First-principles data

DFT-PBEsol gives Ag2TiSb (P4/mmm) (constrained to the TiCu2Sb lattice) a density of states within about 0.2 eV of the Fermi level of 0.442 states/eV per atom, a mean Fermi velocity of 4.568 10⁵ m/s, a Drude plasma energy (mean over directions) of 4.291 eV, a Drude plasma energy (in the basal plane) of 4.625 eV, a Drude plasma energy (along c) of 3.531 eV and a resistivity times mean free path, ρλ (mean over directions) of 13.36 10⁻¹⁶ Ω m².
DFT-r2SCAN gives Fe3Mn (Pm-3n) a net magnetic moment of 2.8 μB per atom.
DFT-PBEsol predicts that Li7O2Cl3 (I4/mmm) has a static dielectric constant of 17.
DFT-PBEsol gives FeNb5 (P4/mmm) (-0.8% equibiaxial strain in (001)) a volume of 16 Å³ per atom.